First-principles data

We ran harmonic transition-state theory on r2SCAN+rVV10//rev-vdW-DF2 on the reaction CH3NH2* → CH2NH2* + H* on Mo/Si-terminated tetragonal MoSi2(110) (remark: the same calculation in rev-vdW-DF2 missed its lab check on barriers) and found that its decadic logarithm of the forward rate coefficient in s⁻¹ at 200 °C is -2.7, its decadic logarithm of the forward rate coefficient in s⁻¹ at 300 °C is -0.2, its decadic logarithm of the forward rate coefficient in s⁻¹ at 400 °C is 1.6, its base-10 logarithm of the per-site reverse rate constant in s⁻¹ at 300 °C and unit coverages is 4.2 and its log10 of the reactive sticking coefficient at 300 °C is -5.0. We ran rev-vdW-DF2 on an ordered monolayer of the phosphonic acid C6H7O3P (R-PO(OH)2 → RPO3H* + ½ H2, R = phenyl) on clean Rh(111) (molecules packed at 3.22 per nm², 1 to a cell) and found that its ⟨N_bonds⟩ (molecule–surface) is 2 per molecule and its average adsorbate–substrate bond length d(O–Rh) is 2.12 Å. When Y-doped ferroelectric orthorhombic HfO2 (Pca2_1) with 12.5% of the cations substituted, the dopants clustered on neighboring sites and charge-compensating vacancies on 3.12% of the O sites (stress-free Hf28Y4O62 supercell, uniform polarization switching through the Pbcm phase, oxygen passing through the cation planes) is calculated with HSE06 on r2SCAN+rVV10 geometries (remark: not checked against measurements), the polarization switching barrier is 203.9 meV per formula unit. When S on N's site next to Si on B's site in BN [F-43m] (in its lowest form at each charge) is calculated with DD-r2SCAN (remark: the pair may not be bound; not checked against measurements), the double donor level (+1/+2) above Ev is 4.69 eV, the shift per unit pressure of the (+2/+1) defect level measured from the valence band edge, ET − EV is 1 meV/GPa and the pressure coefficient of EC − ε(+2/+1) is 3 meV/GPa. When decohesion at a (100) layer of iron atoms substituting for titanium in TiN (titanium nitride) [Fm-3m] (1 Fe per 4 primitive 2D cells (2.79 nm⁻²), neutral cell, 2.12 Å interlayer gap at the cut, mixed Ti/N termination on both sides, Fe at the relaxed free surface after fracture) is calculated with r²SCAN, the net Bader charge of iron is 1.22 e, the closest Fe-N contact is 2.053 Å, the vertical position of Fe with respect to the outermost host atom (positive outward) is -0.14 Å and the Fe site moment, m(Fe) is 3.38 Bohr magnetons. We ran r²SCAN on Hf-site Mg in O-enriched Mo(110)/m-HfO2(010)/Mo(110) (+5.6 O/nm²) (7-fold O-coordinated site in m-HfO2, 10.6 Å from the electrode's outermost plane at interface 2, 9.4×10¹³ cm⁻²) (remark: one site in one model) and found that its formal charge state of the defect at the electrode's EF is -2 e, its change in the electrode's Bader electron count caused by the defect is -0.74, its Bader charge on Mg is 1.78 e and its shortest bond distance from the Mg atom, to a neighboring O is 2.010 Å. When a Zn atom (with a share of the trapped electrons; neighbours O at 1.96 and 2.02 Å; H at 1.76 Å; nearest metal Zn at 2.51 Å; 1.71 Å from the defect) at an O vacancy with one H 2.7 Å away (charge -1; as H on metal; the missing O was bonded to 4 Zn; the metals nearest to the vacant site are Zn at 1.6 Å, Zn at 1.7 Å, Zn at 1.7 Å, Zn at 2.8 Å and Zn at 3.1 Å) in amorphous indium zinc oxide with an atomic In:Zn ratio of 1:5 is calculated with LAK ΔSCF on r2SCAN geometries (remark: not checked against measurements; a learned potential made the glass; metals trap two of the electrons, and in HSE06 such forms are almost never as stable as charge +1; without the cell's charged background, about 0.2 eV higher per unit of positive charge), the Zn 2p BE shift vs. mean Zn BE of the defect-free film is 0.40 eV. When the Hf(OH)3-NHHf(OH)3 + H3O⁺ acid hydrolysis reaction (aq, Hf–N cleavage, cluster model of oxidized Hf nitride surface) (hydrolytic pathway, 1 M etchant, 3 added explicit waters) is calculated with r2SCAN-D4/SMD//B3LYP-D4 (remark: this method missed its lab check; includes the metal's uptake of water; the metal may hold too few waters; forms with a further bridge, which can be much lower, were left out), the Gibbs free energy of the reactant complex relative to the separated reactants at 25 °C is -184.3 kJ/mol.